Calculated properties

CuAg$_{3}$Cd$_{2}$Ge$_{2}$Se$_{4}$Te$_{4}$ [P1, No. 1]
functional: DFT (r2SCAN)
alloy formation enthalpy from the C2 parent compounds Ag$_{2}$CdGeSe$_{2}$Te$_{2}$ and Cu$_{2}$CdGeSe$_{2}$Te$_{2}$: 3.361 meV/atom

CuAgCdGeSe$_{2}$Te$_{2}$ [P1, No. 1]
functional: DFT-LDA
remark: doubtful: it includes the strain energy of another functional's geometry
alloy formation enthalpy from the C2 parent compounds Ag$_{2}$CdGeSe$_{2}$Te$_{2}$ and Cu$_{2}$CdGeSe$_{2}$Te$_{2}$: -1.233 meV/atom